Simulation summary

Task: estimate the DFT-r2SCAN result for a Pd3Co4(100) slab (space group C2/m) (15.6 Å slab).
Answer: WF 4.5 eV

Q: What does DFT (LDA) give for a slab model of the (100) surface of nickel monosilicide (approximately 8 Å thick, with Al on the outermost Si sites)?
A: The WF is 4.2 eV.

Task: estimate the rev-vdW-DF2 result for an AuZr2(100) slab (space group I4/mmm) (5.0 Å slab).
Answer: WF 3.9 eV

Task: estimate the DFT-r2SCAN result for a slab model of the (100) surface of CoRh (t_film ≈ 8 Å, surface ∥ parent {0001}_hex, Al replacing the outermost Co) (remark: doubtful).
Answer: WF 4.9 eV

Q: What does HSEsol give for an isolated sheet of SnHfS2Se2 (space group Pm) (layer count 1) (remark: doubtful: the run may have ended in a false, metastable or unconverged electronic or spin state)?
A: The WF is 6.2 eV.

Task: estimate the DFT-r2SCAN result for a NbTa2C3(100) slab (space group C2/m) (13.3 Å slab).
Answer: WF 3.5 eV

Q: What does PW91 give for a WTa(100) slab (space group C2/m) (11.2 Å slab)?
A: The WF is 4.1 eV.

Q: What does DFT-PBE give for a NiBe3(100) slab (space group I4/mmm) (4.7 Å slab)?
A: The WF is 4.6 eV.

Task: estimate the r2SCAN+rVV10 result for a L12 Fe3Al(111) slab (space group Pm-3m) (8.3 Å slab).
Answer: WF 4.9 eV

Q: What does r2SCAN+SOC give for a Mo2WTa(110) slab (space group Fm-3m) (9.0 Å slab)?
A: The WF is 4.6 eV.

Q: What does DFT-PBEsol give for a Sn2VSc(100) slab (space group Pmn21) (4.2 Å slab)?
A: The WF is 4.3 eV.

Task: estimate the DFT-PBEsol result for a SnInAgCu(11-20) slab (space group P3m1) (4.3 Å slab).
Answer: WF 4.3 eV

Q: What does SCAN give for the (001) surface of TaNb2C3 (space group I4/mmm) (13.4 Å film)?
A: The WF is 3.6 eV.

Q: What does DFT (LDA) give for a MoW2Si6(100) slab (space group C2/m) (15.6 Å slab)?
A: The WF is 4.6 eV.

Q: What does WC give for an isolated sheet of MoTaTe4?
A: The WF is 5.1 eV.

Q: What does DFT (LDA) give for a CoFeBeSi(110) slab (space group F-43m) (3.8 Å slab) (remark: doubtful)?
A: The WF is 5.2 eV.